Calculated properties

When Cs3Zr2Cl9 [R-3m] is calculated with r²SCAN+rVV10 (remark: the magnetic order is undecided), the net magnetic moment μ is 0.07 μB/atom.